Calculated properties

* SrTiO3 (P4mm), Cl on O's site, site 1b at 0.5 0.5 0.02, in the growth that favours it most: r²SCAN with HSE06 band edges (remark: further charges may be stable; By its imaginary polar vibration the perfect crystal would distort at 0 K, and these numbers are for the undistorted form) energy of formation for net charge +1 with the electron chemical potential at the VBM -0.90 eV
* vanadium dihydride (I4/mmm): DFT-r2SCAN (remark: The state that began with all its spins parallel has lost its moments, and lies 139 meV per spin above this order in r2SCAN, which is far more than parallel spins do in the model. So its spins don't follow the model, and none of these values can be relied on) paramagnetic Curie–Weiss temperature 564 K, largest spin-wave velocity 59 km s⁻¹, minimum spin-wave velocity 44 km s⁻¹
* LuB2 on AlGaN2(0001): DFT-r2SCAN interfacial energy -0.49 J/m²
* Mn₄AuSiC₂ (P-6m2), 197Au Mössbauer spectroscopy: DFT-r2SCAN quadrupolar splitting for Au -1.37 mm/s, main component V_zz of the EFG tensor at Au -12.9 ×10²¹ V/m², asymmetry parameter η of the Au EFG tensor 0.00
* K₂CuZnF₆ (P4/mbm): r²SCAN+U Cu–F nearest-neighbor distance 1.88 Å, Zn–F nearest-neighbor distance 2.01 Å, K–F nearest-neighbor distance 2.84 Å
* Ba₅Sb₂P (Pnma): r²SCAN+rVV10 Ba–P nearest-neighbor distance 3.16 Å, Ba–Sb nearest-neighbor distance 3.56 Å
* SrLaAuS₃ (Cmcm), mobile holes (h⁺): r²SCAN + spin-orbit coupling maximum power factor divided by relaxation time at room temperature 7.3 ×10¹⁰ W/(m K² s)
* BaIrAl₆ (P4/mmm): DFT-r2SCAN main component V_zz of the EFG tensor at Ir 7.72 ×10²¹ V/m², asymmetry parameter η of the Ir EFG tensor 0.00
* 2D heterostructure BiBrTe/HfSe₂: r²SCAN+rVV10 with HSE06 band edges CBM of BiBrTe relative to HfSe₂ 0.101 eV
* YCo₂Ga₂ (I4/mmm): DFT-r2SCAN elastic anisotropy (universal index) 0.30
* BaF₂ (111) (fluorite structure) with a Bi (0001) overlayer: r²SCAN+rVV10 interfacial separation 2.95 Å
* SnS on BiITe: r²SCAN+rVV10 interface dipole energy -0.014 eV
* LaRhIr (Imma): DFT-r2SCAN main component V_zz of the EFG tensor at Ir -24.9 ×10²¹ V/m², asymmetry parameter η of the Ir EFG tensor 0.14, unsigned quadrupole coupling constant (QCC) of Ir 492 MHz, highest NQR transition frequency for Ir 247 MHz
* Cd₃MnS₄ (P-43m): r²SCAN + spin-orbit coupling m_L(Mn) with spins along the a direction 0.004 Bohr magnetons, Mn orbital moment for magnetization along the b axis 0.004 Bohr magnetons
* Co₃Al₂Si (P4/mmm): DFT-r2SCAN lowest plasmon excitation energy 21.43 eV, spectral width of the hyperbolic regime 0.00 eV
* rhombohedral LaAlO3 (R-3c), Ca on La's site next to interstitial H: DFT-HSE06 (remark: shallow levels aren't counted) most positive stable charge state 1 e, lower limit of the stable charge-state range -2 e
* Ni₂CoSe₄ (Cm): DFT-r2SCAN paramagnetic Curie–Weiss temperature -228 K
* Sr₆Al₇O₁₆ (I-43d), at 600 K: DFT-r2SCAN 50% quantile of the κ_L-weighted phonon frequency distribution 42 cm-1, 90% quantile of the κ_L-weighted phonon frequency distribution 77 cm-1
* BaZn₂(PO₄)₂ (P2₁/c), at 300 K: DFT-r2SCAN phonon thermal conductivity (κ_ph) 1.5 W/m-K, phonon thermal conductivity of the isotopically pure crystal 1.5 W/m-K, lattice thermal conductivity at a grain size of 100 nm 1.2 W/m-K, lattice thermal diffusivity (D_lat) 0.76 mm²/s, specific-heat-weighted anharmonic phonon linewidth in percent of frequency 3.1
* Ti₃Fe₂Rh (P4/mmm): DFT-r2SCAN mean spins by Hirshfeld partitioning (Fe) 1.42 μB
* CaPdIrO₆ (P-31c): DFT-r2SCAN unsigned quadrupole coupling constant (QCC) of Ir 183 MHz, highest NQR transition frequency for Ir 91.7 MHz
* BaAuAl (P2₁3): DFT-r2SCAN main component V_zz of the EFG tensor at Au 42.4 ×10²¹ V/m², asymmetry parameter η of the Au EFG tensor 0.00
* Co₄Pt (Imma): r²SCAN + spin-orbit coupling magneto-crystalline anisotropy energy density K_MCA 1.02 MJ/m³, MCA energy 0.095 meV per magnetic atom, anisotropy field B_a 1.6 T, magnetic hardness parameter κ 0.72, theoretical maximum energy product 494 kJ/m³
* La4GaAl (C2/m): DFT-r2SCAN unsigned quadrupole coupling constant (QCC) of Al 7.71 MHz, highest NQR transition frequency for Al 2.25 MHz